According to transition-state theory on optB88-vdW//r2SCAN+rVV10, bis(cyclopentadienyl)ruthenium adsorbed on a full inhibitor layer of acetylacetone (enol) (bound by Hacac → C5H7O2* + ½ H2; 2.7 per nm²), less one molecule per cell, on bare Cu(111) (1.48 nm² cell, gas at 10 Pa) (remark: not checked against measurements; with estimated vibrations) has a log10 θ$_{mol}$,eq (fractional, non-reactive) at 250 °C of -2.4.
According to transition-state theory on ωB97M-V//r2SCAN+rVV10, tetrakis(dimethylamido)zirconium adsorbed on amorphous Al2O3 with 7.2 OH per nm² (1.11 nm² cell, gas at 10 Pa) (remark: not checked against measurements; crowded by its periodic images; includes a surface proton's move; one patch of a glass that a learned potential made; the slab has a lower form) has a log10 θ$_{mol}$,eq (fractional, non-reactive) at 250 °C of 0.0.
According to transition-state theory on rev-vdW-DF2//r2SCAN+rVV10, MoOCl4 adsorbed on dehydrated amorphous SiO$_{2}$ with 1.4 free OH groups per nm² and strained, exposed Si atoms (surface cell area 1.45 nm², p = 10 Pa) (remark: not checked against measurements; one patch of a glass that a learned potential made; the slab has a lower form) has a log10 θ$_{mol}$,eq (fractional, non-reactive) at 250 °C of -7.5.
According to transition-state theory on rev-vdW-DF2//r2SCAN+rVV10, bis(ethylcyclopentadienyl)ruthenium adsorbed on a full inhibitor layer of trichloro(propyl)silane (bound by Si(nPr)Cl3 + H* → SiC3H7Cl2* + HCl; 2.6 per nm²), less one molecule per cell, on a-Si$_{3}$N$_{4}$ with an areal density of 4.3 per nm² for NH$_{2}$ and 4.3 per nm² for NH (surface cell area 1.16 nm², p = 10 Pa) (remark: not checked against measurements; one patch of a glass that a learned potential made; the slab has a lower form; with estimated vibrations) has a log10 θ$_{mol}$,eq (fractional, non-reactive) at 250 °C of -8.7.
At the transition-state theory on r2SCAN+rVV10 level, HfCl4 adsorbed on a full inhibitor layer of acetic acid (bound by AcOH → C2H3O* + O* + ½ H2; 3.9 per nm²) on Mo(110) (clean surface) (surface cell area 1.54 nm², p = 10 Pa) (remark: not checked against measurements; with estimated vibrations) shows a log10 θ$_{mol}$,eq (fractional, non-reactive) at 250 °C of 0.0.
According to transition-state theory on r2SCAN+rVV10, dicarbonyl(cyclopentadienyl)cobalt adsorbed on a full inhibitor layer of acetylacetone (enol) (bound by Hacac → C5H7O2* + ½ H2; 2.5 per nm²) on Ru(0001) (clean surface) (surface cell area 1.57 nm², p = 10 Pa) (remark: not checked against measurements; it binds more strongly between the inhibitors; rates may be too high at low temperature; with estimated vibrations) has a log10 θ$_{mol}$,eq (fractional, non-reactive) at 250 °C of -6.8.
At the transition-state theory on optB88-vdW//r2SCAN+rVV10 level, Mo(C6H6)2 adsorbed on a full inhibitor layer of acetic acid (bound by AcOH → C2H3O2* + ½ H2; 5.6 per nm²), less one molecule per cell, on bare TiN(100) (1.78 nm² cell, gas at 10 Pa) (remark: not checked against measurements; a structure isn't fully relaxed; with estimated vibrations) shows a log10 θ$_{mol}$,eq (fractional, non-reactive) at 250 °C of -1.8.
At the transition-state theory on rev-vdW-DF2//r2SCAN+rVV10 level, tetrakis(dimethylamido)titanium adsorbed on W(110) (clean surface) (surface cell area 1.13 nm², p = 10 Pa) (remark: this method missed its lab check on desorption) shows a log10 θ$_{mol}$,eq (fractional, non-reactive) at 250 °C of 0.0.
At the transition-state theory on rev-vdW-DF2//r2SCAN+rVV10 level, dichlorobis(cyclopentadienyl)hafnium adsorbed on a full inhibitor layer of acetic acid (bound by AcOH + OH* → C2H3O2* + H2O; 6.7 per nm²), less one molecule per cell, on amorphous HfO$_{2}$ surface bearing 6.7 OH groups per nm² (surface cell area 1.19 nm², p = 10 Pa) (remark: not checked against measurements; a better pose may have been missed; one patch of a glass that a learned potential made; with estimated vibrations) shows a log10 θ$_{mol}$,eq (fractional, non-reactive) at 250 °C of -8.1.